DFT-PBE run on (001) diamond-cubic germanium surface, 8.5 Å thick hydrogen-passivated film finished: ionization potential = 4.79 eV
HSE06@PBE run on (010) NaLiS2 surface (C2/m), t_film = 4.6 Å finished: ionization potential = 5.89 eV
DFT-PBEsol run on KMo3Te3 (P63/m), (0001) surface, 4.6 Å film finished: ionization potential = 4.52 eV
DFT-PBEsol run on (100) hafnium dioxide surface (P42/nmc), t_film = 12.6 Å finished: ionization potential = 5.54 eV